r²SCAN run on tetragonal PbCs2Ge [I-4c2, No. 120] finished: total magnetic moment per atom = 0.00 μ_B/atom
r²SCAN run on B1 BaTe finished: total magnetic moment per atom = 0.00 μ_B/atom
r2SCAN+rVV10 run on ZnIn4ON4 [Cmc21] finished: total magnetic moment per atom = 0.00 μ_B/atom
r²SCAN run on YZr2N3 [P4/mmm] finished: total magnetic moment per atom = 0.00 μ_B/atom